Simulation summary

- Ruddlesden-Popper-type Ca₃Zr₂O₇, (001) film at +2% biaxial strain, space group Cmc21: DFT-PBEsol (remark: not checked against measurements) strain energy relative to the unstrained cell 131.1 meV per formula unit, average in-plane stress (tensile positive) 5.1 GPa
- Be-substituted rocksalt MgO (2 Be_Mg per 16-f.u. cell), one quasi-random cell, (111) film clamped to the lattice of VN, space group P1: r²SCAN+rVV10 (remark: not checked against measurements) strain energy relative to the unstrained cell 13.5 meV per formula unit, average in-plane stress (tensile positive) -7.0 GPa, biaxial strain (positive = tensile) -1.76 %